formula & system & functional & remark & result \\
\hline
interstitial O at the coincidence interface of Al-terminated θ-CuAl2(001) with TiN(001) & one solute atom per 0.72 nm², matched at 1:4 surface cells, rotated by 0°, TiN strained by 0.3% and 0.3% & GGA-PBEsol & not checked against measurements; an idealized interface, with no sites tried inside the TiN & ΔE$_{seg}$ for the preferred segregation site, vs an interstitial site in bulk CuAl$_{2}$ (<0 = bound) -0.35 eV \\
aqueous oxidation of the Ge-H bond of GeH(GeH3)2-H (a cluster model of germanium) by H2O2 with HCl & 3 extra waters included explicitly, relative to the preassociated etchant at 1 M, single-step oxidation path & B3LYP-D4/C-PCM & this method missed its lab check; B3LYP-D4 and ωB97M-V disagree, so the saddle may be misplaced; ωB97M-V's barriers for Ge and SiGe are far above those from measured etch rates & rise in G at 25 °C evaluated between the same two points as the ωB97M-V barrier 96.0 kJ mol⁻¹ \\